Formula, Space group, Case, Method, Remark, Result
SnCl + HCl abstraction channel of the gas-phase H + SnCl2 reaction, -, -, transition-state theory with Eckart tunneling on r2SCAN-D4//ωB97X-D3(BJ), "overstated, as the saddle lies below the reactants", log₁₀ of the rate coefficient in cm³ molecule⁻¹ s⁻¹ at 100 °C in the high-pressure limit -8.7; log₁₀ of the rate coefficient in cm³ molecule⁻¹ s⁻¹ at 200 °C in the high-pressure limit -8.6; log₁₀ of the rate coefficient in cm³ molecule⁻¹ s⁻¹ at 300 °C in the high-pressure limit -8.7; log₁₀ of the rate coefficient in cm³ molecule⁻¹ s⁻¹ at 400 °C in the high-pressure limit -8.7
monoclinic HfO2(010) between TiN(001) electrodes with 3.7 more O per nm², -, Hf atom (bonded to 5 O at 1.99 to 2.19 Å and 1 F at 2.02 Å; bonded to the added F; 3.6 Å into the monoclinic HfO2(010) from the electrode's outer plane) at interstitial F (2.6 Å into the monoclinic HfO2(010) from the electrode's outer plane) in a stack, PBEsol ΔSCF on r2SCAN geometries, atoms' shifts narrowly missed their lab check; one small model of the interface; includes a wider rearrangement of the stack; the shift's zero is unsure by a few tenths of an eV; the frozen core made Hf's shifts 21% too large in test molecules, "ΔBE(Hf 4f) vs. the defect-free m-HfO2(010) mean at 3–5.5 Å from the metal -0.41 eV; Hf 4f core-level shift in the initial-state approximation, referenced to the average over sites 3–5.5 Å from the metal in defect-free m-HfO2(010) -0.59 eV; final-state binding-energy shift ΔE_final of Hf 4f w.r.t. the site average in pristine m-HfO2(010) at a distance of 3 to 5.5 Å from the metal 0.18 eV"
cubic gallium(III) arsenide, F-43m, "As on Ga's site at the As core of the 90° Shockley partial, Burgers vector 1/6⟨112⟩, line along ⟨110⟩, glide plane (111), core structure: glide set, with the double-period reconstruction, one defect per 16.0 Å of line", r²SCAN, "not checked against measurements; includes the potential of a charged line, which depends on the cell", "0/-1 charge-state transition energy at the dislocation core, referenced to the bulk valence band edge 0.33 eV; -1/-2 charge-state transition energy at the dislocation core, referenced to the bulk valence band edge 0.42 eV"
nitrogen substituting for oxygen in amorphous indium gallium zinc oxide (In:Ga:Zn = 1:3:2), -, "mean of 3 sites, defect anion surrounded by 2 In and 1 Ga, Fermi energy at the conduction band edge, with respect to 1/2 N2 and 1/2 O2", HSE, "a learned potential made the glass; not checked against measurements, and a related check on crystals missed; a single hole may be bound too weakly", E_f (q = 0) 4.66 eV
cubic BAs, F-43m, "P on B's site, neutral, 1e20 defects/cm³", HSE06 (partly with r2SCAN force constants) + T-matrix and Boltzmann transport, "the same calculation in r2SCAN missed its lab check; rough, as its electronic state depends on the k-points; the force constants are rough", "κ_L (300 K, boundary MFP 20 nm) 17.4 W/m·K; κ_L (300 K, boundary MFP 100 nm) 39.9 W/m·K; κ_L (300 K, boundary MFP 1000 nm) 62.7 W/m·K"
amorphous InGaZnO4 quenched at 270 K/ps, -, "O atom (bonded to 1 In, 2 Ga and 1 Zn; to 1 In, 1 Ga and 1 Zn without the defect; 3.20 Å from the defect) at an O vacancy (charge 0; the missing O was bonded to 1 In, 1 Ga and 2 Zn; nearest metals Zn at 1.7 Å, Zn at 1.7 Å, Ga at 1.7 Å, In at 2.4 Å and In at 3.4 Å)", r²SCAN, not checked against measurements; a learned potential made the glass; includes a lasting rearrangement of the glass; with the core hole its sign may differ, initial-state O 1s binding energy relative to the average for oxygen in the defect-free film -0.01 eV; change in the atom's initial-state O 1s binding energy on introducing the defect -0.23 eV
monoclinic (P21/c) HfO2 with Sr on 3.12% of the cation sites and compensating vacancies on 1.56% of the O sites, -, "clamped to the polar phase's (001) plane at -2% biaxial strain, in its own lowest orientation, one quasi-random Hf31SrO63 cell", r2SCAN+rVV10, not checked against measurements, "average low-frequency dielectric constant at constant strain 16.7; static κ normal to the film at fixed strain, long axis out-of-plane, 2-fold axis in-plane 14.6; tr(ε_∞)/3 4.57; smallest principal value of ε_r^S (static) 14.2; second-largest principal static permittivity at constant strain 17.6; highest principal component of the static clamped-strain permittivity 18.2"
amorphous HfO2 with 6.7 OH per nm², -, "reaction WCl5 → WCl4* + Cl*, 1.19 nm² cell", rev-vdW-DF2//r2SCAN+rVV10, r2SCAN+rVV10 missed its lab check on barriers; a higher saddle may lie on the way; one patch of a glass that a learned potential made; other bonds change too, transition-state energy referenced to the reactants at infinite separation -2.25 eV
bare Cu(111), -, "ordered monolayer of the phosphonic acid C10H6F17O3P (R-PO(OH)2 → RPO3* + H2, R = 1H,1H,2H,2H-perfluorodecyl), 2.6 molecules per nm², 1 per cell", optB88-vdW on rev-vdW-DF2 geometries, not checked against measurements; noisy by about 0.05 eV, substrate workfunction (WF) before SAM deposition 5.09 eV
PCl3 adsorbed on Ir(111)-(2×2)-O with 0.25 ML O in fcc hollows, -, "coverage 0.98 per nm², reacted: split into PCl2 (on Ir and O) and Cl (on Ir), 1 P-Cl bond opened", r2SCAN+rVV10, not checked against measurements; other products may be lower, reactive adsorption energy relative to the gas-phase molecule (negative = exothermic) -3.54 eV
Ta, Im-3m, "W on Ta's site at the 1/2⟨111⟩ edge dislocation, Burgers vector 1/2⟨111⟩, line along ⟨112⟩, glide plane (110), one defect per 8.0 Å of line", RPBE on PBEsol geometries, the same calculation in r2SCAN missed its lab check, "defect–dislocation binding energy, positive for attraction 0.08 eV"
beta-silicon nitride, -, "zirconium substituting for silicon, charge -1, spin 1/2, about Cs symmetry, nucleus: Zr with 5 N at 2.02 to 2.70 Å, part of the defect and with the most spin", r2SCAN on HSE06 geometries, "hardly checked against measurements for such a metal; much of the isotropic part may be the PAW potential's error; the isotropic part is numerically unsure by about 3 MHz; the orbital term is left out, and may be large; the isotropic part lacks core polarization; in a test radical the isotropic part was over 25% off the all-electron value", a_iso(⁹¹Zr) 11.0 MHz
reaction MoF6(g) + B2H6(g) → Mo(s) + 2 BF3(g) + 3 H2(g), -, -, CCSD(T) with measured sublimation enthalpies, -, reaction enthalpy at 298 K -7.82 eV
bixbyite yttria, -, boron substituting for oxygen, HSE, an unsure finite-size correction; the host's gap may be too narrow, trap level E_t − E_v (5+/4+) 2.51 eV; trap depth E_c − E_t (5+/4+) 3.14 eV
Ru(10-11)-mediated dissociation RuO(Me-amd)_ad → Ru(Me-amd)_ad + O_ad, -, "Me-amd: N,N'-dimethylacetamidinate", RPBE//rev-vdW-DF2, -, activation energy from the adsorbed reactant 0.31 eV
"(111)-oriented CoSi2 with a bare surface ending in the atomic planes Si, Co, Si", -, "O atom (bonded to H and C, and to Si of the surface) of intact adsorbed EtOH, adsorbed at an areal density of 0.91/nm²", r2SCAN ΔSCF on r2SCAN+rVV10 geometries, "its lab check passed, but had no case like this", O 1s core-electron binding energy (CEBE) from E_F on a scale anchored to one measured line 534.15 eV
tetragonal copper dialuminide, I4/mcm, "(1 1 0) slab, outer planes as cut: Al2/Al/Cu2/Al at depths of 0.0/1.4/2.1/2.9 Å, axes: 6.0 × 6.0 × 4.9 Å", r2SCAN+rVV10//rev-vdW-DF2, not checked against measurements; in this method the crystal is unstable against its neighbouring phases, surface formation energy (at mid-range chemical potentials) 1.29 J/m2
"methylated amorphous SiO2 (a model of SiOCH), with 2.8 Si-CH3 and 1.4 OH per nm²", -, "bis(ethylcyclopentadienyl)ruthenium adsorbed on a full inhibitor layer of HCOOH (bound by HCOOH + OH* → CHO2* + H2O; 1.4 per nm²), 1.45 nm² cell, gas at 10 Pa", transition-state theory on ωB97M-V//r2SCAN+rVV10, not checked against measurements; one patch of a glass that a learned potential made; the slab may have a lower form; with estimated vibrations, "lg θ_eq for molecular adsorption at 250 °C, with no reactions considered -7.8"
amorphous indium zinc oxide with an atomic In:Zn ratio of 1:1, -, "O atom (neighbours Zn at 1.89 Å (which has 4 O), Zn at 1.90 Å (4 O), In at 2.04 Å (4 O); 3.15 Å from the defect) at an O vacancy (charge +1; the missing O was bonded to 1 In and 3 Zn; nearest metals In at 1.8 Å, Zn at 1.9 Å, Zn at 2.2 Å, Zn at 2.6 Å and Zn at 3.3 Å)", LAK on r2SCAN geometries, not checked against measurements; a learned potential made the glass; it may ionize in a larger cell; this form is never the stable one in HSE06, one-third of the trace of the ¹⁷O hyperfine tensor -31.4 MHz; ¹⁷O HFC tensor principal value of least magnitude -22.5 MHz; intermediate-magnitude ¹⁷O A-tensor principal component -22.6 MHz; ¹⁷O hyperfine tensor eigenvalue of greatest magnitude -49.0 MHz
"Si(111), with one CH3 on each top Si atom", -, "recoil ejection of Si(CH3) from the surface, one run with Si(CH3) recoiling as a unit at an initial 8.971 eV along the outward normal, bound to the surface by 3 Si–Si bonds, its Si starting 2.30 Å below the uppermost atom, 1.15 nm² supercell at 0 K", r2SCAN molecular dynamics, -, Si(CH3) displacement along the outward normal at t = 120.76 fs 3.51 Å; Si(CH3) displacement along the outward normal at t = 152.26 fs 4.02 Å
wurtzite AlN with 16.7% Ca and 16.7% Hf on the cation sublattice, -, "(0001) film, in-plane biaxial strain 0%, a single quasi-random Al32Ca8Hf8N48 configuration", r2SCAN+rVV10, not checked against measurements, clamped static relative permittivity perpendicular to the c axis 9.66; static k value along c at fixed strain 12.53
bare anatase TiO2(101), -, "C atom (in C5HF6O2; bonded to O and 2 C; one of 2 alike) of reacted hexafluoroacetylacetone (enol) (split into C5HF6O2 (on Ti) and H (on O)), coverage 0.86 per nm²", PBEsol ΔSCF on r2SCAN+rVV10 geometries, "not checked against measurements; other products may be lower; less sure, as electrons probably drifted into a level that the hole pulls down", "C 1s core-level shift (CLS) with respect to the C atom of the free Hhfac molecule that is bonded to O and 2 C and lies 1.31, 1.36 and 1.52 Å from its heavy neighbours -1.49 eV"
the gas-phase dissociation Ru(N2) → Ru + N2, -, -, ωB97M-V//ωB97X-D3(BJ), not checked against measurements; an atom's spin-orbit lowering may be too small, bond dissociation energy at 0 K 0.58 eV
interstitial H2O (molecular or as 2 OH) in a-In-Ga-Zn-O with In:Ga:Zn = 2:3:1, -, "at a site beside a void where it rests at charge 0 as two hydroxyls, with O bonded to Ga at 1.92 Å, In at 2.26 Å, and O bonded to Ga at 1.85 Å, In at 2.28 Å, Fermi level at the conduction band minimum, against water vapour", HSE06 (relaxed in HSE06), "a learned potential made the glass; not checked against measurements, and a related check on crystals missed; without dispersion; one site in one model", E_f (q = 0) -1.03 eV